DFT results

HSE06 ΔSCF run on SiO2 on Si(110), Si atom (bonded to 1 O at 1.67 Å and 3 Si at 2.32 to 2.35 Å; 4.1 Å from the defect's centre; 1.0 Å into the Si from the interface) at a Si vacancy (charge 0; 1.0 Å into the Si from the interface) in a stack (remark: atoms' shifts narrowly missed their lab check; one small model of the interface; atoms move off their sites; the frozen core made Si's shifts 12% too large in test molecules; not converged with the cell's size) finished: Si 2p chemical shift relative to the same atom in the absence of the defect = -0.03 eV